Calculated properties

Compound  Space group  Theory  Remark  Theoretical band gap [eV]  experimental value
Ca4Mg3H14  P-62m, No. 189  hybrid DFT (HSE06)  -  4.22  -
Ba3Si6O9N4  P3  DFT (r2SCAN)  -  5.12  -
Y2Zr8O19  P-4m2, No. 115  hybrid DFT (HSE06)  -  3.67  Zr0.8Y0.2O1.9 (alloy, Fm-3m): optical gap 6.0 eV (direct allowed transition fit; aerosol-assisted CVD film, Tauc plot)
pyrochlore Dy2Sn2O7  -  hybrid DFT (HSE06)  4f levels left out  4.60  -
Ba3(BO3)P  P63/mmc  hybrid DFT (HSE06)  -  2.27  -
MgHgCd2S4  I-42m  hybrid DFT (HSE06)  -  2.18  -
LiBC4N4  P-43m, No. 215  hybrid DFT (HSE06)  -  8.02  -
CaGaSn  P63/mmc  DFT (r2SCAN)  -  0.00  -
Cu2WO5  C2/m, No. 12  hybrid DFT (HSE06)  -  3.34  -
Sr3N2  P-3m1, No. 164  DFT (r2SCAN)  -  0.00  -
Dy4HgS2  Cmcm, No. 63  DFT (r2SCAN)  4f levels left out  0.00  -
SrMg5P4  P-3m1, No. 164  hybrid DFT (HSE06)  -  1.88  -
AlSi2P  I-42d, No. 122  DFT (r2SCAN)  -  0.84  -
Cu2BeSiTe4  I-4, No. 82  DFT (r2SCAN)  -  0.81  -
PbMoF6  P-1  DFT (r2SCAN)  -  0.62  -
TlSr2SbO6  R-3, No. 148  hybrid DFT (HSE06)  -  2.35  -